{"compound": "cadmium zinc sulfide (Cd4ZnS5)", "space_group": "I-4, #82", "system": "Br on the S site (next to 4 Cd), 1 out of 15", "method": "r2SCAN", "calculated widest gap in the density of states around EF [eV]": 1.620, "calculated highest occupied to lowest unoccupied eigenvalue gap [eV]": 0.000}
{"compound": "ZnSiO3", "space_group": "Ibam, #72", "system": "Se on the O site (site 1 of 3), 1 out of 24", "method": "HSE06", "calculated widest gap in the density of states around EF [eV]": 4.500, "calculated highest occupied to lowest unoccupied eigenvalue gap [eV]": 4.500}
{"compound": "BaCuPS4", "space_group": "I-4, #82", "system": "Ni on the Cu site, 1 out of 4", "method": "DD-r²SCANH", "calculated widest gap in the density of states around EF [eV]": 3.463, "calculated highest occupied to lowest unoccupied eigenvalue gap [eV]": 3.463, "M_tot per cell [Bohr magnetons]": 1, "max. atomic spin moment ms [Bohr magnetons]": 0.890}
{"compound": "delafossite LaCuO2", "space_group": "R-3m, #166", "system": "Al on the Cu site, 1 out of 8", "method": "HSE06", "calculated widest gap in the density of states around EF [eV]": 2.135, "calculated highest occupied to lowest unoccupied eigenvalue gap [eV]": 2.135}